ReWS2Se2 (P-6m2) by rev-vdW-DF2 → volume 19.0 Å³/atom
Al3P2As (P3m1) by DFT (LDA) → volume 20.9 Å³/atom
ScAs (Fm-3m), on the lattice of YAs by DFT-PBEsol → bulk modulus 41 GPa
yttrium silicide (YSi) (Fm-3m) by DFT-PBEsol → density of states within about 0.2 eV of the Fermi level 0.892 states/eV per atom, mean Fermi velocity 5.339 10⁵ m/s